First-principles data

| compound | case | theory | remark | Bader charge of the La atom [e] | total Bader charge of the ligands [e] | outward displacement of the La atom [Å] | length of the La atom's shortest bond to the surface [Å] | number of the La atom's remaining bonds to the surface |
|---|---|---|---|---|---|---|---|---|
| LaF3(0001) | top La atom (originally bonded to 9 F) carrying 3 NH2 (the surface has 3 F fewer), 1.33 nm² cell | r²SCAN+rVV10 | a state may be metastable | 2.30 | -2.08 | 0.08 | 2.47 | 6 |
| pristine (0001) facet of h-La₂O₃ | top La atom (originally bonded to 6 O) carrying 2 acnac (the surface has 2 H on its O atoms; acnac = 4-iminopent-2-en-2-olate), simulation cell with a 1.20 nm² cross-section parallel to the surface | r²SCAN+rVV10 | crowded by its periodic images | 2.16 | -1.63 | 0.23 | 2.38 | 5 |